* Sc4AsS3 (I4/mmm), (001) surface: DFT (r2SCAN) E<sub>surf</sub> 0.63 J/m²
* cubic La-Hf-Pd compound LaHfPd<sub>6</sub> (Fm-3m, no. 225), (331) face: DFT (r2SCAN) E<sub>surf</sub> 1.64 J/m²
* monoclinic LiAg<sub>3</sub>O<sub>4</sub> (lithium silver oxide) (P2/m, no. 10), (100) face: DFT (r2SCAN) E<sub>surf</sub> 0.33 J/m²
* cubic ZrHfSrBaO<sub>6</sub> (F-43m, no. 216), (110) face: DFT (r2SCAN) E<sub>surf</sub> 1.35 J/m²
* In4Se (I4/m), (211) surface: r2SCAN+rVV10 (remark: perhaps lowered by a distortion) E<sub>surf</sub> 0.34 J/m²
* γ-S3O9 (Pna21), (201) surface: r2SCAN+rVV10 E<sub>surf</sub> 0.13 J/m²
* CuCrO2 (R-3m), (01-12) surface: r2SCAN+U E<sub>surf</sub> 1.17 J/m²
* rhombohedral Al<sub>2</sub>Ca<sub>4</sub>Si<sub>2</sub>O<sub>11</sub> (R-3c, no. 167), (0001) face: DFT (r2SCAN) E<sub>surf</sub> 1.15 J/m²
* B6P (R-3m), (0001) surface: DFT (r2SCAN) (remark: may be polar) E<sub>surf</sub> 3.14 J/m²
* Th2C (R-3m), (10-17) surface: DFT (r2SCAN) E<sub>surf</sub> 0.98 J/m²
* PrRh6P4 (P-6), (11-21)-oriented surface: DFT (r2SCAN) E<sub>surf</sub> 1.45 J/m²
* hexagonal PbTaSe<sub>2</sub> (lead tantalum selenide) (P-6m2, no. 187), (0001) face: DFT (r2SCAN) E<sub>surf</sub> 0.33 J/m²